First-principles data

- Ta<sub>2</sub>HfSi<sub>2</sub>C<sub>5</sub> (P3m1, #156): DFT (r2SCAN) (remark: without LO-TO splitting) ω<sub>max</sub>(Γ) 770 cm⁻¹